Calculated properties

- the gas-phase dissociative ionization e⁻ + isoprene → CH3C(CH2)CCH2 + H⁺ + 2 e⁻, parent molecule: 2-methyl-1,3-butadiene: CCSD(T)//ωB97X-D3(BJ) thermochemical threshold energy at 0 K 17.96 eV
- polar dissociation of an isolated CHFBr molecule to CFBr⁺ and H⁻ by electron impact: CCSD(T)//ωB97X-D3(BJ) (remark: not checked against measurements) thermochemical threshold energy at 0 K 12.35 eV